Crystal	Symmetry	Functional	Result
GaIn3Pd4Ba2	P-4m2	r²SCAN	states at the Fermi level per eV per atom of its element (Ba 5d) 0.59; states at the Fermi level per eV per atom of its element (Pd 4d) 0.21; states at the Fermi level per eV per atom of its element (In 5s) 0.079; states at the Fermi level per eV per atom of its element (In 5p) 0.67; states at the Fermi level per eV per atom of its element (Ga 4s) 0.048; states at the Fermi level per eV per atom of its element (Ga 4p) 0.82
Ni8SbP2	C2/m	r²SCAN	states at the Fermi level per eV per atom of its element (Ni 3d) 0.46; states at the Fermi level per eV per atom of its element (Sb 5s) 0.044; states at the Fermi level per eV per atom of its element (Sb 5p) 0.33; states at the Fermi level per eV per atom of its element (P 3p) 0.23
ScYAs2	R-3m	r²SCAN	states at the Fermi level per eV per atom of its element (Y 4d) 0.11; states at the Fermi level per eV per atom of its element (Sc 3d) 0.11; states at the Fermi level per eV per atom of its element (As 4s) 0.00; states at the Fermi level per eV per atom of its element (As 4p) 0.075
VNiPd	Pmmm	r²SCAN	states at the Fermi level per eV per atom of its element (V 3d) 1.04; states at the Fermi level per eV per atom of its element (Ni 3d) 0.57; states at the Fermi level per eV per atom of its element (Pd 4d) 0.22
ThReB4	Cmmm	r²SCAN	states at the Fermi level per eV per atom of its element (Th 6d) 0.14; states at the Fermi level per eV per atom of its element (Th 5f) 0.20; states at the Fermi level per eV per atom of its element (Re 5d) 0.60; states at the Fermi level per eV per atom of its element (B 2p) 0.063
AlAuNb4	Cmmm	r²SCAN	states at the Fermi level per eV per atom of its element (Nb 4d) 0.87; states at the Fermi level per eV per atom of its element (Au 5d) 0.14; states at the Fermi level per eV per atom of its element (Al 3p) 0.36
PbPdCa	Pnma	r²SCAN	states at the Fermi level per eV per atom of its element (Ca 3d) 0.30; states at the Fermi level per eV per atom of its element (Pd 4d) 0.19; states at the Fermi level per eV per atom of its element (Pb 6s) 0.038; states at the Fermi level per eV per atom of its element (Pb 6p) 0.62
Pd2CeGe	Pnma	r²SCAN	states at the Fermi level per eV per atom of its element (Ce 5d) 0.51; states at the Fermi level per eV per atom of its element (Ce 4f) 0.99; states at the Fermi level per eV per atom of its element (Pd 4d) 0.19; states at the Fermi level per eV per atom of its element (Ge 4s) 0.019; states at the Fermi level per eV per atom of its element (Ge 4p) 0.44
CuIr2Mg6	P-3m1	r²SCAN	states at the Fermi level per eV per atom of its element (Ir 5d) 0.57; states at the Fermi level per eV per atom of its element (Cu 3d) 0.084
LaBa3O4	C2/m	r²SCAN	states at the Fermi level per eV per atom of its element (Ba 5d) 0.45; states at the Fermi level per eV per atom of its element (La 5d) 0.28; states at the Fermi level per eV per atom of its element (La 4f) 0.048; states at the Fermi level per eV per atom of its element (O 2p) 0.019
Be12Co	I4/mmm	r²SCAN	states at the Fermi level per eV per atom of its element (Co 3d) 0.55
IrRh2HfB	P4/mmm	r²SCAN	states at the Fermi level per eV per atom of its element (Hf 5d) 0.002; states at the Fermi level per eV per atom of its element (Rh 4d) 0.050; states at the Fermi level per eV per atom of its element (Ir 5d) 0.075; states at the Fermi level per eV per atom of its element (B 2p) 0.004
Pu2CuLiO8	Cmmm	r2SCAN+U	states at the Fermi level per eV per atom of its element (Cu 3d) 0.011; states at the Fermi level per eV per atom of its element (Pu 6d) 0.006; states at the Fermi level per eV per atom of its element (Pu 5f) 0.11; states at the Fermi level per eV per atom of its element (O 2p) 0.017
Zn4MnMg	F-43m	r²SCAN	states at the Fermi level per eV per atom of its element (Mn 3d) 0.48; states at the Fermi level per eV per atom of its element (Zn 3d) 0.005
YCa5S6	C2/m	r²SCAN	states at the Fermi level per eV per atom of its element (Ca 3d) 0.27; states at the Fermi level per eV per atom of its element (Y 4d) 0.73; states at the Fermi level per eV per atom of its element (S 3p) 0.024
Au4RhCa5	P4/mmm	r²SCAN	states at the Fermi level per eV per atom of its element (Ca 3d) 0.53; states at the Fermi level per eV per atom of its element (Rh 4d) 0.40; states at the Fermi level per eV per atom of its element (Au 5d) 0.042
Mg3TiPt4	P4/mmm	r²SCAN	states at the Fermi level per eV per atom of its element (Ti 3d) 1.28; states at the Fermi level per eV per atom of its element (Pt 5d) 0.20
Ir2WNb	Pmmm	r²SCAN	states at the Fermi level per eV per atom of its element (Nb 4d) 0.69; states at the Fermi level per eV per atom of its element (W 5d) 0.79; states at the Fermi level per eV per atom of its element (Ir 5d) 0.38
SnPu3Na3S8	R-3m	r²SCAN	states at the Fermi level per eV per atom of its element (Pu 6d) 0.040; states at the Fermi level per eV per atom of its element (Pu 5f) 1.27; states at the Fermi level per eV per atom of its element (Sn 5s) 0.086; states at the Fermi level per eV per atom of its element (Sn 5p) 0.004; states at the Fermi level per eV per atom of its element (S 3p) 0.022
RhNb	Pmma	r²SCAN	states at the Fermi level per eV per atom of its element (Nb 4d) 1.24; states at the Fermi level per eV per atom of its element (Rh 4d) 0.44
In3AuSr3Ge2	P-62m	r²SCAN	states at the Fermi level per eV per atom of its element (Sr 4d) 0.16; states at the Fermi level per eV per atom of its element (Au 5d) 0.063; states at the Fermi level per eV per atom of its element (In 5s) 0.076; states at the Fermi level per eV per atom of its element (In 5p) 0.18; states at the Fermi level per eV per atom of its element (Ge 4s) 0.032; states at the Fermi level per eV per atom of its element (Ge 4p) 0.22
InAu4Ag5	C2/m	r²SCAN	states at the Fermi level per eV per atom of its element (Ag 4d) 0.042; states at the Fermi level per eV per atom of its element (Au 5d) 0.073; states at the Fermi level per eV per atom of its element (In 5s) 0.12; states at the Fermi level per eV per atom of its element (In 5p) 0.46
In2Rh2Ba	I4/mmm	r²SCAN	states at the Fermi level per eV per atom of its element (Ba 5d) 0.28; states at the Fermi level per eV per atom of its element (Rh 4d) 0.17; states at the Fermi level per eV per atom of its element (In 5s) 0.040; states at the Fermi level per eV per atom of its element (In 5p) 0.20
NiRu2Si	P4/mmm	r²SCAN	states at the Fermi level per eV per atom of its element (Ru 4d) 0.63; states at the Fermi level per eV per atom of its element (Ni 3d) 0.66; states at the Fermi level per eV per atom of its element (Si 3p) 0.047
Pd2BaP	I4_1/amd	r2SCAN+rVV10	states at the Fermi level per eV per atom of its element (Ba 5d) 0.15; states at the Fermi level per eV per atom of its element (Pd 4d) 0.21; states at the Fermi level per eV per atom of its element (P 3p) 0.44
LiFe6Ge4	R-3m	r²SCAN	states at the Fermi level per eV per atom of its element (Fe 3d) 0.44; states at the Fermi level per eV per atom of its element (Ge 4s) 0.031; states at the Fermi level per eV per atom of its element (Ge 4p) 0.19
Ti4Sb2P	Pbam	r²SCAN	states at the Fermi level per eV per atom of its element (Ti 3d) 1.25; states at the Fermi level per eV per atom of its element (Sb 5s) 0.005; states at the Fermi level per eV per atom of its element (Sb 5p) 0.083; states at the Fermi level per eV per atom of its element (P 3p) 0.058
GaZnPd2Sr	I-4m2	r²SCAN	states at the Fermi level per eV per atom of its element (Sr 4d) 0.37; states at the Fermi level per eV per atom of its element (Pd 4d) 0.19; states at the Fermi level per eV per atom of its element (Zn 3d) 0.007; states at the Fermi level per eV per atom of its element (Ga 4s) 0.065; states at the Fermi level per eV per atom of its element (Ga 4p) 0.59
Ga3IrSc2	Fmmm	r²SCAN	states at the Fermi level per eV per atom of its element (Sc 3d) 0.55; states at the Fermi level per eV per atom of its element (Ir 5d) 0.41; states at the Fermi level per eV per atom of its element (Ga 4s) 0.010; states at the Fermi level per eV per atom of its element (Ga 4p) 0.26
MnMo2Nb3	Cmmm	r²SCAN	states at the Fermi level per eV per atom of its element (Nb 4d) 0.51; states at the Fermi level per eV per atom of its element (Mo 4d) 0.47; states at the Fermi level per eV per atom of its element (Mn 3d) 0.77
Sc3Rh2PtGa3	P-62m	r²SCAN	states at the Fermi level per eV per atom of its element (Sc 3d) 0.73; states at the Fermi level per eV per atom of its element (Rh 4d) 0.42; states at the Fermi level per eV per atom of its element (Pt 5d) 0.22; states at the Fermi level per eV per atom of its element (Ga 4s) 0.039; states at the Fermi level per eV per atom of its element (Ga 4p) 0.64
In5AuRh6	Cmmm	r²SCAN	states at the Fermi level per eV per atom of its element (Rh 4d) 0.25; states at the Fermi level per eV per atom of its element (Au 5d) 0.12; states at the Fermi level per eV per atom of its element (In 5s) 0.011; states at the Fermi level per eV per atom of its element (In 5p) 0.099